Computed values

With MS-PBEl, we obtain for the (101) surface of Y5PtAu4 (P4/mmm) (10.4 Å film) (remark: doubtful: it includes the strain energy of another functional's geometry) a γ_surf of 1.3 J m-2.

With r2SCAN, we obtain for AcCuTeO6 (11-20) (No. 149) (5.2 Å film) a γ_surf of 1.0 J m-2.

With vdW-DF3-opt1, we obtain for YScIn2N4 (100) (No. 119) (11.8 Å film) (remark: doubtful: it includes the strain energy of another functional's geometry) a γ_surf of 1.1 J m-2.

Calculations on CsBaIrH6 (110) (No. 216) (11.7 Å film) with vdW-DF yield a γ_surf of 0.3 J m-2.

With PBEsol, we obtain for RbSrCl2Br (100) (No. 127) (3.8 Å film) a γ_surf of 0.3 J m-2.

With HSE06, we obtain for MgSc4PtCu2 (10-10) (No. 166) (4.0 Å film) (remark: doubtful: it includes the strain energy of another functional's geometry) a γ_surf of 1.4 J m-2.

Calculations on Au2ZnAt4 (101) (No. 121) (5.7 Å film) with PBEsol yield a γ_surf of 0.0 J m-2.

Calculations on GeTe (100) (No. 83) (11.1 Å film) with PET-MAD-S 1.6 (machine-learned potential) yield a γ_surf of 0.1 J m-2.